DFT results

At the PET-OMAD-S (machine-learned potential) level, substitutional silver on the lead site (site 1 of 3) in MgPb3S6Sn2 in P3m1, #156 (1 out of 9) shows a ΔE_sub of 0.9 eV.

At the BEEF-vdW level, substitutional germanium on the silicon site in CCr2Si2Y2 in C2/m, #12 (1 out of 8) (remark: doubtful: it includes the strain energy of another functional's geometry) shows a ΔE_sub of 0.2 eV.

At the MACE-MPA-0 (machine-learned potential) level, Ge substituting for As in Tl2BiAsTe4 in P2/m (1 in 4) shows a ΔE_sub of -0.2 eV.

At the r2SCAN level, As substituting for Se (next to 1 Cd and 3 Hg) in Cd2Hg2Se3Te in P3m1 (1 in 12) shows a ΔE_sub of 1.4 eV.

At the HSE06 level, substitutional bismuth on the platinum site in PtS3Se5Sn3 in P3m1, #156 (1 out of 4) (remark: doubtful: it includes the strain energy of another functional's geometry) shows a ΔE_sub of 1.5 eV.

At the PBEsol level, substitutional tungsten on the molybdenum site in MoO5V in P4/n, #85 (1 out of 4) (remark: doubtful) shows a ΔE_sub of -0.5 eV.

At the PBEsol level, substitutional calcium on the silver site in AgGaO4Zn2 in I-42m, #121 (1 out of 4) shows a ΔE_sub of -4.9 eV.

According to r2SCAN, substitutional cadmium on the aluminum site (site 3 of 3) in Al5InSc6 in C2/m, #12 (1 out of 10) has a ΔE_sub of 0.3 eV.

At the PBEsol level, substitutional manganese on the iron site in FePt3 in P4/mmm, #123 (1 out of 8) shows a ΔE_sub of -0.5 eV.

According to optB88-vdW, substitutional barium on the lutetium site in C2LiLuO6 in R-3, #148 (1 out of 4) (remark: doubtful: it includes the strain energy of another functional's geometry) has a ΔE_sub of 3.4 eV.

According to r2SCAN+SOC, substitutional bismuth on the silicon site in PtSi2 in Pnnm, #58 (1 out of 16) (remark: doubtful: it includes the strain energy of another functional's geometry) has a ΔE_sub of 1.1 eV.

At the PET-OMAD-S (machine-learned potential) level, substitutional aluminum on the germanium site (site 1 of 3) in Ge4La2Ni3Pt in C222, #21 (1 out of 12) shows a ΔE_sub of 0.2 eV.